hcp Pb, (0001) slab, 14.6-Å-thick slab / MEAM (force field) / γ_surf: 0.35 J m-2; vs expt.: Pb (fcc, Fm-3m): mean surface energy 0.61 J/m² (value for 0 K)
BiSSbTe2 in R3m / MACE-MPA-0+D3(BJ) (machine-learned potential) / cell volume per atom: 30.1 Å³ per atom
AgI-IV, 2D sheet, layer count 2 / hybrid DFT (HSE06) / ionization potential (IP): 6.20 eV
AlFe2Si in Fm-3m, (110) surface, 5.9 Å film / DFT-PBE (remark: doubtful) / electron work function: 4.83 eV